First-principles data

Ba2LaInS5 in Cmc21 was studied in r2SCAN+SOC, where its energy separation of the spin-split valence bands equals 0.00 meV, its spin-orbit-induced spin splitting in the conduction band equals 0.00 meV and its conduction-band spin-splitting coefficient α equals 0.05 eV Å.